Simulation summary

r2SCAN run on YCuO3 in R-3c, rhombohedral finished: D(E) averaged from about 0.2 eV below to about 0.2 eV above EF = 0.229 states/eV per atom
r2SCAN+rVV10 run on Hf3Co2NiSi3 in P3m1, trigonal finished: D(E) averaged from about 0.2 eV below to about 0.2 eV above EF = 0.259 states/eV per atom
r2SCAN run on PdCoNiSi6 in Imm2, orthorhombic finished: D(E) averaged from about 0.2 eV below to about 0.2 eV above EF = 0.141 states/eV per atom
HSE06 run on AlB2-type zirconium boride, -3% uniaxial strain along [1-100] finished: D(E) averaged from about 0.2 eV below to about 0.2 eV above EF = 0.078 states/eV per atom, total energy per atom referenced to zero strain = 17.76 meV/atom, uniaxial stress (+ tensile, − compressive) = -18.95 GPa
HISS run on MgNbNi2 in Fm-3m finished: D(E) averaged from about 0.2 eV below to about 0.2 eV above EF = 0.733 states/eV per atom, average band velocity magnitude at EF = 3.942 10⁵ m/s
r2SCAN run on Pd2BiTe in P-6m2, +2.4% uniaxial strain along [1-100], other dimensions held finished: D(E) averaged from about 0.2 eV below to about 0.2 eV above EF = 0.500 states/eV per atom, average band velocity magnitude at EF = 5.934 10⁵ m/s, total energy per atom referenced to zero strain = 5.151 meV/atom, uniaxial stress (+ tensile, − compressive) = 3.039 GPa
SCAN run on W3Cr2 in P4/mmm, tetragonal finished: D(E) averaged from about 0.2 eV below to about 0.2 eV above EF = 0.448 states/eV per atom
LDA run on Ta6FeP2 in P-62m, +2.25% shear strain between [1-100] and [11-20] finished: D(E) averaged from about 0.2 eV below to about 0.2 eV above EF = 0.709 states/eV per atom
LDA run on CuNiO2 in I4_122, tetragonal, +3% biaxial strain in the (100) plane finished: D(E) averaged from about 0.2 eV below to about 0.2 eV above EF = 0.692 states/eV per atom
vdW-DF3-opt1 run on Sr2CoAuIn4 in Amm2 finished: D(E) averaged from about 0.2 eV below to about 0.2 eV above EF = 0.625 states/eV per atom
MS-PBEl run on 1T-vanadium(IV) selenide in P-3m1, trigonal, at 0.5 GPa finished: D(E) averaged from about 0.2 eV below to about 0.2 eV above EF = 0.506 states/eV per atom, average band velocity magnitude at EF = 1.977 10⁵ m/s, DOS spin polarization near EF = 79.93 %, maximum spin magnetic moment on a single atom = 1.308 Bohr magnetons
HSE06 run on zirconium monotelluride in P-6m2, hexagonal finished: D(E) averaged from about 0.2 eV below to about 0.2 eV above EF = 0.098 states/eV per atom
AM05 run on Co2PtNi3 in P3m1 finished: D(E) averaged from about 0.2 eV below to about 0.2 eV above EF = 1.249 states/eV per atom, DOS spin polarization near EF = -72.72 %, maximum spin magnetic moment on a single atom = 1.752 Bohr magnetons
r2SCAN run on FeB-type manganese monoboride, -0.75% biaxial strain in the (010) plane finished: D(E) averaged from about 0.2 eV below to about 0.2 eV above EF = 0.212 states/eV per atom, DOS spin polarization near EF = -18.14 %, maximum spin magnetic moment on a single atom = 2.250 Bohr magnetons, total energy per atom referenced to zero strain = 1.614 meV/atom, average in-plane stress (tensile positive) = -4.032 GPa
PBEsol run on Cr5Ni in Cmmm (remark: doubtful) finished: D(E) averaged from about 0.2 eV below to about 0.2 eV above EF = 1.123 states/eV per atom, DOS spin polarization near EF = -6.17 %, maximum spin magnetic moment on a single atom = 1.170 Bohr magnetons
HSE06 run on In2Cu2Sn3 in I4/mmm, tetragonal, on the lattice of In2Au2Sn3 finished: D(E) averaged from about 0.2 eV below to about 0.2 eV above EF = 0.408 states/eV per atom
AM05 run on Hf3Mo2C2N3 in R3m, rhombohedral, at 5 GPa finished: D(E) averaged from about 0.2 eV below to about 0.2 eV above EF = 0.380 states/eV per atom
PBEsol run on Ni2Cu3 in Immm, orthorhombic, +2% biaxial strain in the (100) plane, other dimensions held finished: D(E) averaged from about 0.2 eV below to about 0.2 eV above EF = 1.013 states/eV per atom, maximum spin magnetic moment on a single atom = 0.155 Bohr magnetons, total energy per atom referenced to zero strain = 11.51 meV/atom, average in-plane stress (tensile positive) = 7.971 GPa
HISS run on HfTaSeTe3 in Pm, monoclinic, -2% biaxial strain in the (001) plane finished: D(E) averaged from about 0.2 eV below to about 0.2 eV above EF = 0.365 states/eV per atom
rVV10 run on Fe2Sb3 in R-3c, rhombohedral, -1.5% biaxial strain in the (0001) plane finished: D(E) averaged from about 0.2 eV below to about 0.2 eV above EF = 0.774 states/eV per atom, DOS spin polarization near EF = -12.67 %, maximum spin magnetic moment on a single atom = 0.756 Bohr magnetons
LAK run on Mn2PtIn3 in P4/mmm finished: D(E) averaged from about 0.2 eV below to about 0.2 eV above EF = 0.511 states/eV per atom, DOS spin polarization near EF = -43.00 %, maximum spin magnetic moment on a single atom = 3.834 Bohr magnetons
LDA run on CoNiAs in F-43m, cubic finished: D(E) averaged from about 0.2 eV below to about 0.2 eV above EF = 0.795 states/eV per atom, average band velocity magnitude at EF = 3.118 10⁵ m/s
PBEsol run on TiTaV2C4 in C2/m finished: D(E) averaged from about 0.2 eV below to about 0.2 eV above EF = 0.441 states/eV per atom
TM run on Hf2GaN in R3m, rhombohedral finished: D(E) averaged from about 0.2 eV below to about 0.2 eV above EF = 0.344 states/eV per atom, average band velocity magnitude at EF = 5.280 10⁵ m/s